Computed values

| crystal | space group | system | method | remark | result |
|---|---|---|---|---|---|
| WRu4Ag3 | I4/mmm | - | DFT (PBEsol) | - | N(E) within ~0.2 eV of E_F 1.272 states/eV per atom; Hill shear modulus 88.44 GPa; Hill-averaged Young's modulus 234.5 GPa; elastic stiffness constant C11 325.6 GPa; elastic stiffness constant C12 168.6 GPa; elastic stiffness constant C13 189.9 GPa |
| GaZn₂AgO₄ | No. 121 | external pressure of 16 GPa | hybrid DFT (HSE06) | - | unit cell dimension a 4.970 Å; unit cell dimension c 7.295 Å; density 6.862 g/cm³; mean nearest-neighbour distance 1.900 Å; min. O–1NN distance 1.807 Å; distance from O to its farthest first-shell neighbor 1.948 Å |
| RhNiAgCl₆ | No. 162 | with the lattice vectors of KNiRhCl₆ | vdW-DF-cx | - | net spin moment 0.2 μB/atom |
| Bi₂BaSe₆ | No. 162 | - | DFT (r2SCAN) | doubtful | N(E) within ~0.2 eV of E_F 0.337 states/eV per atom |
| Tl₂GeBr₃Cl₂I | No. 8 | - | hybrid DFT (HSE06) | doubtful: it includes the strain energy of another functional's geometry | formation energy from the elements -0.8 eV atom⁻¹ |
| ordered Mg₀.₂₅Zn₀.₇₅S₀.₅Se₀.₅ | No. 35 | - | hybrid DFT (HSE06) | - | electron effective mass 0.19 m₀ |
| AlCd₇ | No. 225 | - | hybrid DFT (HSE06) | - | polycrystalline P-wave velocity 3.214 km s⁻¹; polycrystalline transverse sound velocity 1.649 km s⁻¹; elastic-constant Debye temperature T_D 197.1 K |
| RuNi3Cu3 | I4mm | - | DFT (PBEsol) | - | density 9.834 g/cm³; mean nearest-neighbour distance 2.468 Å; unit cell dimension a 2.499 Å; unit cell dimension c 25.30 Å; mean distance d_avg of the 12 nearest atoms from the Ru site 2.600 Å |
| Co₈Fe | No. 139 | ε_[110] = -2%, uniaxial | DFT (PBEsol) | - | avg. transverse strain ε_T 0.791 % |
| CoCaSb₂ | No. 129 | - | DFT (r2SCAN) | - | N(E) within ~0.2 eV of E_F 0.496 states/eV per atom; spin polarization ratio near the Fermi energy -5.84 %; largest on-site spin moment 0.987 Bohr magnetons |
| Al2PAs | R3m | - | PET-OMAD-S (machine-learned potential) | - | volume 22 Å3/atom |
| Co₃IrSi₈ | No. 65 | - | LAK | doubtful: it includes the strain energy of another functional's geometry | formation energy from the elements -0.2 eV atom⁻¹ |
| SnSHCl | No. 160 | - | HSE06+D3(BJ) | - | calculated lowest direct band-gap energy E_dir 1.277 eV |
| Ti₂Ca₂As₂OCl₂ | No. 139 | (001) biaxial strain, ε = -0.75% | PBEsol+DMFT | - | max. long-lived d moment (PM state) 0.306 Bohr magnetons; maximum instantaneous local moment of a d shell 1.492 Bohr magnetons; quasiparticle mass renormalization 1.409 |
| YBa₂SrTe₄ | No. 10 | with the lattice vectors of SrCa₂YTe₄ | DFT (r2SCAN) | - | bulk elastic modulus 71 GPa |
| SbGa₃Se₆ | No. 11 | - | r2SCAN+D3(BJ) | - | average first-shell bond length around the Ga site 2.638 Å |